bct C (I4/mmm) / GFN1-xTB (tight binding) / elastic constant C44 432.9 GPa / Poisson's ratio (Hill average) 0.162 / Vickers hardness (empirical estimate) 64.89 GPa / longitudinal speed of sound in a polycrystal 17.70 km/s / transverse speed of sound in a polycrystal 11.23 km/s / elastic Debye temperature 2040 K; vs experiment: C (diamond, Fd-3m): Poisson's ratio 0.07 (indenter), Vickers hardness 96 GPa, longitudinal speed of sound 17.5 km/s, transverse speed of sound 12.3 km/s (derived from measured elastic constants), Debye temperature 1860 K
SnTiMg2O6 (R3) / MACE-MPA-0 (machine-learned potential) / elastic constant C44 65.98 GPa / Poisson's ratio (Hill average) 0.289 / longitudinal speed of sound in a polycrystal 7.420 km/s / transverse speed of sound in a polycrystal 4.042 km/s / elastic Debye temperature 599.7 K
hexagonal delafossite ScCuO2 / MACE-MPA-0 (machine-learned potential) / elastic constant C44 14.99 GPa / Poisson's ratio (Hill average) 0.366
Ni2Mn6CN (P4/mmm) / PET-OMat-S (machine-learned potential) / elastic constant C44 36.16 GPa / Poisson's ratio (Hill average) 0.292 / longitudinal speed of sound in a polycrystal 4.703 km/s / transverse speed of sound in a polycrystal 2.547 km/s / elastic Debye temperature 375.7 K
Bi4Pt (P4/nbm) / PET-OMat-S (machine-learned potential) / elastic constant C44 8.18 GPa
bcc Mo / DFT-PBE / elastic constant C44 103.5 GPa / Poisson's ratio (Hill average) 0.304 / longitudinal speed of sound in a polycrystal 6.531 km/s / transverse speed of sound in a polycrystal 3.467 km/s / elastic Debye temperature 459.1 K; vs experiment: C44 111 GPa (single crystal, 298 K), Poisson's ratio 0.3 (bcc, polycrystal, from sound speeds), longitudinal speed of sound 6.37 km/s (bcc, at 2.25 MHz), transverse speed of sound 3505 m/s, or 3.505 km/s (293 K), Debye temperature 375 K (calorimetric, fit at T near theta/2)
CuAu-ordered In0.5Ga0.5P (P-4m2) / PET-MAD-S 1.6 (machine-learned potential) / elastic constant C44 52.15 GPa / Poisson's ratio (Hill average) 0.267 / Vickers hardness (empirical estimate) 5.953 GPa / longitudinal speed of sound in a polycrystal 5.265 km/s / transverse speed of sound in a polycrystal 2.968 km/s / elastic Debye temperature 346.4 K
MnTaC (I-4m2) / PET-OMat-S (machine-learned potential) (remark: not the ground state) / elastic constant C44 65.42 GPa
hexagonal BaI2 / PET-OMAD-S (machine-learned potential) / elastic constant C44 12.34 GPa
Ta3Hf2N5 (R-3m) / MACE-MPA-0 (machine-learned potential) / elastic constant C44 126.5 GPa / Poisson's ratio (Hill average) 0.390 / longitudinal speed of sound in a polycrystal 5.396 km/s / transverse speed of sound in a polycrystal 2.290 km/s / elastic Debye temperature 344.6 K
ordered Cd0.5Zn0.5S0.5Se0.5 (P3m1), at the lattice parameters of HgZnSSe / CHGNet 0.3.0+D3(BJ) (machine-learned potential) / elastic constant C44 6.02 GPa / Poisson's ratio (Hill average) 0.422 / longitudinal speed of sound in a polycrystal 3.558 km/s / transverse speed of sound in a polycrystal 1.306 km/s / elastic Debye temperature 152.6 K
L12 In3Y / DFT-PBE / elastic constant C44 26.74 GPa / Poisson's ratio (Hill average) 0.298 / longitudinal speed of sound in a polycrystal 3.509 km/s / transverse speed of sound in a polycrystal 1.884 km/s / elastic Debye temperature 213.7 K
Cd3SSeTe (P3m1) / PET-OMat-S (machine-learned potential) / elastic constant C44 12.21 GPa / Poisson's ratio (Hill average) 0.346 / longitudinal speed of sound in a polycrystal 3.446 km/s / transverse speed of sound in a polycrystal 1.671 km/s / elastic Debye temperature 178.6 K
Zr2NbO6 (P-3m1) / MACE-MPA-0 (machine-learned potential) / elastic constant C44 148.6 GPa / Poisson's ratio (Hill average) 0.344 / longitudinal speed of sound in a polycrystal 7.688 km/s / transverse speed of sound in a polycrystal 3.749 km/s / elastic Debye temperature 561.8 K
ZrSnO3 (Pm-3m), at the lattice parameters of PbZrO3 / SCAN / elastic constant C44 60.60 GPa / Poisson's ratio (Hill average) 0.298 / longitudinal speed of sound in a polycrystal 6.764 km/s / transverse speed of sound in a polycrystal 3.630 km/s / elastic Debye temperature 497.5 K
ZnK6Te4 (P6_3mc) / PET-OMat-S (machine-learned potential) / elastic constant C44 7.29 GPa / Poisson's ratio (Hill average) 0.300 / longitudinal speed of sound in a polycrystal 2.850 km/s / transverse speed of sound in a polycrystal 1.522 km/s / elastic Debye temperature 147.7 K
GeSSe (P3m1) / PBE+D3(BJ) / elastic constant C44 11.09 GPa
NiCeLaO4 (I4mm) / PET-OMat-S (machine-learned potential) (remark: doubtful: it relaxed to a cell whose proportions differ from the given one's by over 8%) / elastic constant C44 62.52 GPa / Poisson's ratio (Hill average) 0.298 / longitudinal speed of sound in a polycrystal 5.696 km/s / transverse speed of sound in a polycrystal 3.056 km/s / elastic Debye temperature 426.1 K
W2MoO9 (P-3m1) / SevenNet-l3i5 (machine-learned potential) / elastic constant C44 191.2 GPa / Poisson's ratio (Hill average) 0.277 / longitudinal speed of sound in a polycrystal 7.855 km/s / transverse speed of sound in a polycrystal 4.362 km/s / elastic Debye temperature 595.0 K
La2NiAlO6 (P4/mmm) / MACE-MPA-0 (machine-learned potential) / elastic constant C44 117.0 GPa
WSnCs4Cl12 (P4/mmm) / PET-MAD-S 1.6 (machine-learned potential) / elastic constant C44 9.00 GPa
ordered Ga0.5Al0.5As (P3m1) / GFN1-xTB (tight binding) / elastic constant C44 23.82 GPa
Sc3Y2N5 (R-3m) / PET-OMAD-S (machine-learned potential) / elastic constant C44 146.6 GPa
Ga2Y (P6/mmm) / PET-OMat-S (machine-learned potential) / elastic constant C44 55.73 GPa / Poisson's ratio (Hill average) 0.206 / longitudinal speed of sound in a polycrystal 4.704 km/s / transverse speed of sound in a polycrystal 2.862 km/s / elastic Debye temperature 340.4 K